At the PBEsol level, an aluminum atom occupying a germanium lattice site (Al(Ge)) (site 5 of 7) in Ge7C5 in No. 8 (substituted fraction x = 1/21) shows a mean density of states in a window of roughly ±0.4 eV centred on EF of 0.133 states/eV per atom.
At the LAK level, RuIr in No. 141 shows a mean density of states in a window of roughly ±0.4 eV centred on EF of 0.923 states/eV per atom.
At the LDA level, a zirconium atom occupying a hafnium lattice site (Zr(Hf)) in ScHf2B6 in No. 162 (substituted fraction x = 1/12) shows a mean density of states in a window of roughly ±0.4 eV centred on EF of 0.178 states/eV per atom.
According to optPBE-vdW, a neutral hafnium monovacancy (V(Hf)) (next to 6 N) in Hf4BN3 in No. 221 (simulation box of 32 atoms) has a mean density of states in a window of roughly ±0.4 eV centred on EF of 0.216 states/eV per atom.
According to TPSS, BaMg2Au3 in No. 123 has a mean density of states in a window of roughly ±0.4 eV centred on EF of 0.433 states/eV per atom.
According to BLYP, CaYSn2 in No. 123 has a mean density of states in a window of roughly ±0.4 eV centred on EF of 0.614 states/eV per atom, a polycrystalline shear modulus in the Voigt-Reuss-Hill approximation of 14.98 GPa, an aggregate Young's modulus Y (VRH) of 40.21 GPa, a single-crystal elastic constant C11 of 63.60 GPa, a single-crystal elastic constant C12 of 26.66 GPa and a single-crystal elastic constant C13 of 30.23 GPa.
At the PBEsol level, Zn2Mo3O8 in No. 186 (remark: doubtful: this method may have relaxed the cell to another structure than the given one) shows a mean density of states in a window of roughly ±0.4 eV centred on EF of 0.108 states/eV per atom.
According to r²SCAN, Ir3Ni5 in No. 65 has a mean density of states in a window of roughly ±0.4 eV centred on EF of 1.409 states/eV per atom.
According to HSE06, Y6PSe3S2 in No. 12 has a mean density of states in a window of roughly ±0.4 eV centred on EF of 0.318 states/eV per atom.
According to r²SCAN, a molybdenum atom occupying a niobium lattice site (Mo(Nb)) in NbS (niobium monosulfide) in No. 164 (substituted fraction x = 1/18) has a mean density of states in a window of roughly ±0.4 eV centred on EF of 0.609 states/eV per atom.
According to HSE06, a mercury atom occupying a zinc lattice site (Hg(Zn)) in Sr5Mg4Zn in No. 123 (substituted fraction x = 1/4) has a mean density of states in a window of roughly ±0.4 eV centred on EF of 0.738 states/eV per atom.
According to r²SCAN, In substituting for Ti (next to 10 Pd and 4 Ti) in Ti3Pd5 in P4/mmm (1 in 12) has a mean density of states in a window of roughly ±0.4 eV centred on EF of 0.735 states/eV per atom.
According to OFR2, a nitrogen atom occupying an oxygen lattice site (N(O)) in Li8NbO6 in No. 148 (x_N = 8.33%) has a mean density of states in a window of roughly ±0.4 eV centred on EF of 0.282 states/eV per atom.
At the r²SCAN level, Ni4Cu3In3 in No. 164 shows a mean density of states in a window of roughly ±0.4 eV centred on EF of 0.548 states/eV per atom.
According to rMS-RPBEl, a neutral N vacancy (next to 6 W) in W3Cr2N5 in P-6m2 (40-atom cell) has a mean density of states in a window of roughly ±0.4 eV centred on EF of 0.662 states/eV per atom.
According to PBEsol, Zr2Ti2Nb2Ni9 in P1 has a mean density of states in a window of roughly ±0.4 eV centred on EF of 0.888 states/eV per atom and a Ti2Nb4Ni9–Zr4Ti2Ni9 mixing energy (Cm endmembers as reference) of 5.351 meV/atom.